First-principles data

| compound | symmetry | system | functional | remark | indium-115 isotropic HFC constant [MHz] | axial hyperfine parameter b for indium-115 (with A∥ = a + 2b) [MHz] |
|---|---|---|---|---|---|---|
| bixbyite In₂O₃ | Ia3̄ | Ga_In–Al_In center, charge +1, spin 1/2, on the In site with 6 O at a mean 2.18 Å and the In site with 6 O at a mean 2.19 Å, about C1 symmetry, nucleus: In with 6 O at 2.12 to 2.22 Å, 2.22 Å from the atom with the most spin | r2SCAN on HSE06 geometries | the isotropic part lacks core polarization | -105 | -3.02 |